{"compound": "RbScIn2Cl6", "space_group": "R3", "method": "SevenNet-l3i5 (machine-learned potential)", "formation energy [eV atom⁻¹]": -1.62}
{"compound": "Hf2GeN4", "space_group": "I-42d", "system": "-2.4% uniaxial strain along [001]", "method": "r²SCAN", "a [Å]": 7.382, "lattice parameter c [Å]": 6.462, "mass per unit volume [g/cm3]": 9.160, "⟨dNN⟩ [Å]": 1.913, "minimum first-shell coordination distance d_min of N [Å]": 1.855, "longest N–neighbour distance in the first coordination sphere [Å]": 2.185}
{"compound": "ordered Sn0.25Ge0.625Si0.125", "space_group": "P3m1", "system": "uniaxial strain ε = +3% along [0001]", "method": "DFT-LDA", "strain energy Es [meV/atom]": 8.808, "σ_uniaxial (tensile > 0) [GPa]": 3.595}
{"compound": "CaHfSi2O7", "space_group": "C2", "method": "GGA-PBEsol", "mean atomic volume [Å3/atom]": 12.3}
{"compound": "Rb2LiRhBr6", "space_group": "P-3m1", "system": "+3% [11-20] uniaxial strain, lateral dimensions fixed", "method": "TASK", "theoretical lowest direct bandgap [eV]": 1.962}
{"compound": "AgCuSn", "space_group": "Amm2", "method": "GGA-PBEsol", "mean atomic volume [Å3/atom]": 18.0}
{"compound": "Cs3AuCl2", "space_group": "I4/mmm", "method": "WC", "electron effective mass m* [m_e]": 0.46}
{"compound": "RbHgAlF6", "space_group": "P312", "method": "GGA-PBEsol", "total (electronic + ionic) dielectric constant": 6.8}
{"compound": "Co3PtN", "space_group": "Pm-3m", "method": "r2SCAN+SOC", "mean density of states in a window of roughly ±0.2 eV centred on EF [states/eV per atom]": 0.815, "max. atomic spin moment ms [μ_B]": 1.763, "maximum on-site orbital magnetic moment (absolute value) [μ_B]": 0.097}
{"compound": "Zr3GeO8", "space_group": "Pmmm", "method": "GGA-PBEsol", "remark": "without LO-TO splitting", "highest Γ-point phonon frequency [1/cm]": 822}
{"compound": "Sc3Co2Zn", "space_group": "P4/mmm", "method": "HSE", "total magnetic moment per atom [μ_B/atom]": 0.13}
{"compound": "CsYIn2Cl6", "space_group": "R3", "method": "DFT-LDA", "remark": "doubtful: it relaxed to a cell whose proportions differ from the given one's by over 8%", "harmonic average of the effective mass of holes over crystal directions [m_e]": 1.821}
{"compound": "LaAl3", "space_group": "Pm-3m", "method": "PET-OMat-S (machine-learned potential)", "mean atomic volume [Å3/atom]": 22.0}
{"compound": "Ti2SiN", "space_group": "R3m", "method": "GGA-PBEsol", "Debye temperature from elastic constants [K]": 736.2}
{"compound": "ScAgTe2", "space_group": "P-42_1m", "method": "AM05", "remark": "without LO-TO splitting", "highest Γ-point phonon frequency [1/cm]": 199}
{"compound": "Pd2In3", "space_group": "P-3m1", "system": "uniaxial strain ε = +2.4% along [0001]", "method": "HSE", "theoretical E_gap [eV]": 0.00}
{"compound": "CaMgZn2Ga", "space_group": "I-4m2", "method": "r2SCAN+D4", "theoretical E_gap [eV]": 0.00}
{"compound": "In2PbGeTe2", "space_group": "Cm", "system": "ε_biax = +2% in the (001) plane", "method": "vdW-DF3-opt2", "theoretical E_gap [eV]": 0.00}
{"compound": "Pb4Si3C", "space_group": "P3m1", "method": "MS2", "mean atomic volume [Å3/atom]": 27.1}
{"compound": "Ta2NbCN2", "space_group": "Pm", "method": "AM05", "mean density of states in a window of roughly ±0.2 eV centred on EF [states/eV per atom]": 0.223}
{"compound": "Ga3Al2P2Sb3", "space_group": "R3m", "method": "SCAN+rVV10", "harmonic average of the effective mass of holes over crystal directions [m_e]": 0.129}
{"compound": "Ga2Al2PAs3", "space_group": "R3m", "method": "SevenNet-0 (machine-learned potential)", "lowest optical-branch frequency at the BZ center (negative for an imaginary mode) [1/cm]": 56.52}
{"compound": "FeGa2Se4", "space_group": "I-42m", "method": "PET-OMat-S (machine-learned potential)", "G_VRH [GPa]": 20.48, "Young's modulus (Voigt–Reuss–Hill average) [GPa]": 51.81, "highest Gamma-point phonon wavenumber of the calculated cell [1/cm]": 255.1, "VRH Poisson's ratio": 0.265, "longitudinal wave velocity of the polycrystalline aggregate [km s⁻¹]": 3.623, "isotropic aggregate VS [km s⁻¹]": 2.049}
{"compound": "HfSn2S5Se", "space_group": "Cm", "system": "-1.5% uniaxial strain along [001]", "method": "r2SCANh", "theoretical lowest direct bandgap [eV]": 1.755}